DFT results

[r²SCAN] Ac2PtZn3 (Pmm2): shortest Zn–Zn bond length = 2.58 Å, nearest-neighbour Pt–Zn distance = 2.64 Å, nearest-neighbour Ac–Pt distance = 3.26 Å, nearest-neighbour Ac–Zn distance = 3.28 Å
[r²SCAN] SrCeCuS4 (P21/m): nearest-neighbour Cu–S distance = 2.24 Å, nearest-neighbour Ce–S distance = 2.71 Å, nearest-neighbour Sr–S distance = 2.95 Å
[r²SCAN+rVV10] monoclinic C14H18I2N2 (P2_1/c): nearest-neighbour C–H distance = 1.08 Å, nearest-neighbour C–N distance = 1.34 Å, shortest C–C bond length = 1.37 Å, nearest-neighbour H–I distance = 2.87 Å
[r²SCAN] rhombohedral Mg3Co7B2 (R-3m): nearest-neighbour Co–B distance = 2.02 Å, shortest Co–Co bond length = 2.42 Å, nearest-neighbour Mg–Co distance = 2.79 Å, nearest-neighbour Mg–B distance = 2.85 Å